## otherwise clean Si(001)-2×1, reaction PH* → P* + H* (decomposition of an adsorbed fragment; the group's H moves to a surface Si atom that is two bonds from its site) bridging the two atoms of one dimer (Si and Si), 2.36 nm² cell
r2SCAN+rVV10 results
remark: the path was followed in a higher electronic state
ΔE_ZPE of the reaction: -0.01 eV

## otherwise Cl-covered Si(001)-(2×1) with SB steps (rebonded), reaction CH3* + H* → CH4(g) (recombinative desorption) at two neighbouring rebonded atoms at a step's foot (Ge-CH3 and Ge-H), 4.73 nm² cell
r2SCAN+rVV10 results
remark: a state with two lone dangling bonds may have a lower, spin-polarized form
zero-point correction to ΔE_rxn, to the separated products: 0.01 eV

## Ru(0001) + 8.9 F nm⁻² (terrace), etch step *RuF4 + *F → RuF5(g) (the Ru is an adatom, and takes F from the terrace), 1.01 nm² cell
r2SCAN+rVV10 results
remark: the open-shell product is less sure
ZPVE correction to the reaction energy to the isolated products: 0.00 eV

## Cu(111) + 4.6 F nm⁻² (terrace), etch step *CuF + *F → CuF2(g) (the Cu is an adatom, and takes F from the terrace), 0.88 nm² cell
r2SCAN+rVV10 results
remark: the open-shell product is less sure
ZPVE correction to the reaction energy to the isolated products: -0.01 eV

## NiSi(010) surface without adsorbates (Pnma indexing, shortest axis b), etch step XeF2(g) → 2 F (each on 1 Si) + Xe (on 1 Ni) (XeF2 breaking its Xe-F bond), 1.13 nm² cell
r2SCAN+rVV10 results
remark: the surface is metastable, as it has a lower form
ΔE_ZPE for the reaction, from isolated reactants to product: 0.05 eV

## adsorbate-free β-Si3N4(0001), etch step COF2(g) → COF (on 1 N and 1 Si) + F (on 1 Si) (COF2 breaking its C-F bond), 1.50 nm² cell
r2SCAN+rVV10 results
remark: the surface is metastable, as it has a lower form
ΔZPE_rxn (separated reactants → product): 0.10 eV

## hydroxylated wurtzite ZnO(0001), with 5.6 bridging OH per nm², etch step *Zn + *OH + HCl(g) → *Zn-Cl + H2O(g) (HCl turning OH into H2O), 1.08 nm² cell
r2SCAN+rVV10 results
remark: the polar slab has an unscreened field
ΔZPE of reaction (separated reactants → separated products): 0.09 eV

## (0001) surface of fluorinated α-Al2O3, 15.3 F atoms/nm², ligand transfer F* + GeCl4 → Cl* + GeFCl3, which hands Cl to a top Al atom (originally bonded to 3 O and 3 F), 1.37 nm² cell
r2SCAN+rVV10 results
remark: a surface atom is also pulled from its site; the product has a lower form
ΔZPE of reaction (separated reactants → separated products): -0.02 eV

## bare In0.5Ga0.5As(110) surface, etch step *AsH2 + *AsH → *As + AsH3(g) (AsH3 forming from AsH2 and a neighbouring AsH; once the site has reacted with 3 HF), 1.46 nm² cell
r2SCAN+rVV10 results
remark: the alloy is an ordered stand-in; the initial surface may have a lower form
ZPVE correction to the reaction energy to the isolated products: -0.06 eV

## otherwise hydrogen-terminated silicon (001)-(2×1) with one carbon atom in the nearest equivalent top site not bonded to the reaction site, reaction Cl* + H* → HCl(g) (recombinative desorption) at the two atoms of one dimer (Si-Cl and Si-H), 2.36 nm² cell
r2SCAN+rVV10 results
zero-point correction to ΔE_rxn, to the separated products: -0.08 eV

## TiN(111), with a full layer of O in the places of the next N, and H on one O in three, etch step *Ti + *OH + HCl(g) → *Ti-Cl + H2O(g) (HCl turning OH into H2O), 0.93 nm² cell
r2SCAN+rVV10 results
remark: a surface atom is also pulled from its site
ΔZPE of reaction (separated reactants → separated products): 0.05 eV

## otherwise clean Si(001)-2×1 with one Sn atom at the other end of the first atom's dimer, reaction Cl* + H* → HCl(g) (recombinative desorption) at neighbouring atoms of two dimers in one row (Si-Cl and Si-H), 2.36 nm² cell
r2SCAN+rVV10 results
zero-point correction to ΔE_rxn, to the separated products: -0.08 eV

## amorphous Si2N2O, reaction Si-N + NH3 → Si-NH2 + H-N of one molecule with one Si-N bond, at one 1.75 Å bond picked as typical, with the attacked Si bonded to 4 N, and the leaving N to 3 Si at angles of 90° and 151° to the bond
r2SCAN+rVV10 results
remark: a learned potential made the glass
zero-point vibrational energy correction to the reaction energy (isolated molecule and bare glass as reactants): 0.18 eV

## bare Al(111), reaction MoOCl4 → MoOCl3* + Cl* (dissociative adsorption), 1.10 nm² cell
r2SCAN+rVV10 results
change in zero-point energy from the separated reactants to the product: -0.01 eV

## bare cubic TaN(100), distorted, etch step HCl(g) → Cl (on 1 Ta) + H (on 1 N) (HCl splitting its H-Cl bond, starting over Ta and N), 1.54 nm² cell
r2SCAN+rVV10 results
remark: its electronic state is in doubt; the ideal slab's distortion is peculiar to this cell
ΔE_ZPE for the reaction, from isolated reactants to product: 0.16 eV

## Nb(110) with 3.3 Cl per nm² on its terrace, etch step *NbO + *Cl → NbOCl(g) (the Nb is an adatom, and takes Cl from the terrace), 1.23 nm² cell
r2SCAN+rVV10 results
remark: the open-shell product is less sure
ZPVE correction to the reaction energy to the isolated products: -0.04 eV